| Crystal | Symmetry | Case | Theory | Result |
|---|---|---|---|---|
| Ga2SeTe2 | Cc | -1.5% biaxial strain in the (010) plane, other dimensions held | DFT-PBEsol | ΔE vs. the undeformed cell 2.857 meV/atom; avg. in-plane stress (+ = tension) -1.100 GPa |
| CoNi3Si8 | Pm-3m | -1.5% uniaxial strain along [110] | GFN1-xTB (tight binding) | ΔE vs. the undeformed cell 0.644 meV/atom; uniaxial stress σ (positive in tension) -0.985 GPa |